Simulation summary

crystal  system  functional  remark  result
amorphous SiO2 with 4.1 F per nm²  C atom (bonded to 2 H, O and C; one of 3 alike) of intact adsorbed (3-aminopropyl)triethoxysilane, coverage 0.69 per nm²  HSE06 ΔSCF on r2SCAN+rVV10 geometries  not checked against measurements; one small patch, and a learned potential made the glass; the surface is metastable, as it has a lower form  core-level C 1s binding-energy shift (relative to C bonded to 2 H, O and C in gaseous APTES) 0.63 eV
fluorinated anatase TiO2(101), with 5.2 terminal F and 5.2 bridging F per nm²  C atom (bonded to 3 H and O) of intact adsorbed MeOH, adsorption density 0.86 nm⁻²  HSE06 ΔSCF on r2SCAN+rVV10 geometries  not checked against measurements  C 1s XPS chemical shift from C bound to 3 H and one O in gaseous methanol 0.55 eV
bare Ir(111)  C atom (bonded to 2 H, N and C; C-N 1.47 Å, C-C 1.52 Å; one of 3 alike) of intact adsorbed Zr(NEtMe)4, coverage 0.63 per nm²  r2SCAN ΔSCF on r2SCAN+rVV10 geometries  not checked against measurements  core-level C 1s binding-energy shift (relative to C bonded to 2 H, N and C in gaseous Zr(NEtMe)4, after adding the adsorbate-free surface's work function) -0.58 eV; initial-state part of the C 1s shift (relative to C bonded to 2 H, N and C in gaseous Zr(NEtMe)4, after adding the adsorbate-free surface's work function) 1.84 eV; final-state (screening) part of the C 1s shift (relative to C bonded to 2 H, N and C in gaseous Zr(NEtMe)4, after adding the adsorbate-free surface's work function) -2.42 eV
monoclinic ZrO2 with a fluorinated (001) face carrying bridging fluorine at an areal density of 7.5 nm⁻²  C atom (in C3H9Si; bonded to 3 H and Si; C-Si 1.87 Å) of reacted SiMe3Cl (split into C3H9Si (on O) and Cl (on Zr)), adsorption density 0.93 nm⁻²  PBEsol ΔSCF on r2SCAN+rVV10 geometries  not checked against measurements; other products may be lower  C 1s core-level shift with respect to C bound to 3 H and Si in gaseous trimethylchlorosilane -0.66 eV